{"formula": "SnSSe", "sg": "Pc, monoclinic", "xc": "DFT (LDA)", "remark": "doubtful: it includes the strain energy of another functional's geometry", "energy relative to the I212121 order [meV/atom]": 1.392}
{"formula": "GeSSe", "sg": "P1", "xc": "PBE+D3(BJ)", "remark": "doubtful: it includes the strain energy of another functional's geometry", "energy relative to the I212121 order [meV/atom]": 0.331}
{"formula": "AgGaSSe", "sg": "C2, monoclinic", "case": "C2 ordering", "xc": "DFT (r2SCAN)", "remark": "doubtful: it includes the strain energy of another functional's geometry", "energy relative to the I212121 order [meV/atom]": 3.662}